formula & system & method & remark & total energy difference with respect to the wurtzite phase [meV per formula unit] \\
\hline
h-BN-like bulk AlN (layers kept flat) with 8.33% cation-site Ca and 8.33% anion-site O substitution & stress-free, Al44Ca4N44O4 SQS supercell, one configuration & PBEsol & not checked against measurements & 170.1 \\
Al0.67Sc0.33N, layered hexagonal, buckling suppressed by constraint, Ga dopant on 8.33% of cation sites & stress-free, Al28Sc16Ga4N48 SQS supercell, one configuration & LDA & not checked against measurements & 52.5 \\
layered hexagonal (held flat) Al0.67Sc0.33N with In on 16.7% of the cation sites & stress-free, one quasi-random Al24Sc16In8N48 cell & LDA & not checked against measurements & 86.2 \\
In-doped zinc-blende Al0.75Sc0.25N (12.5% of cations replaced) & stress-free, Al30Sc12In6N48 SQS supercell, one configuration & r2SCAN & not checked against measurements & 84.7 \\
layered hexagonal (held flat) Al0.67Sc0.33N with Zn on 6.25% of the cation sites and compensating vacancies on 2.08% of the N sites & stress-free, one quasi-random Al29Sc16Zn3N47 cell & PBEsol & not checked against measurements & 44.4 \\
B1-phase AlN with Sc occupying 41.7% of cation sites & stress-free, Al28Sc20N48 SQS supercell, one configuration & r2SCAN & the same calculation in r2SCAN+rVV10 missed its lab check & 14.7 \\
B-doped zinc-blende GaN (6.25% of cations replaced) & stress-free, Ga45B3N48 SQS supercell, one configuration & r2SCAN & not checked against measurements & 12.4 \\
rock salt Al0.67Sc0.33N with Ca on 8.33% of the cation sites and O on 8.33% of the anion sites & stress-free, one quasi-random Al28Sc16Ca4N44O4 cell & r2SCAN+rVV10 & this method missed its lab check & 127.0 \\
Be-doped zinc-blende ZnO (50% of cations replaced) & stress-free, Zn24Be24O48 SQS supercell, one configuration & r2SCAN & not checked against measurements & -13.5 \\
Al0.67Sc0.33N, layered hexagonal, buckling suppressed by constraint, La dopant on 8.33% of cation sites & stress-free, Al28Sc16La4N48 SQS supercell, one configuration & HSE06 on r2SCAN+rVV10 geometries & not checked against measurements & 146.5 \\
zinc blende AlN with Mg on 33.3% of the cation sites and V on 16.7% of the cation sites & stress-free, one quasi-random Al24Mg16V8N48 cell & r2SCAN & not checked against measurements & 45.3 \\
cubic rock salt Ga0.75Sc0.25N:O (O on 6.25% of anion sites) with compensating cation vacancies on 2.08% of cation sites & stress-free, Ga35Sc12N45O3 SQS supercell, one configuration & r2SCAN & the same calculation in r2SCAN+rVV10 missed its lab check & 478.8 \\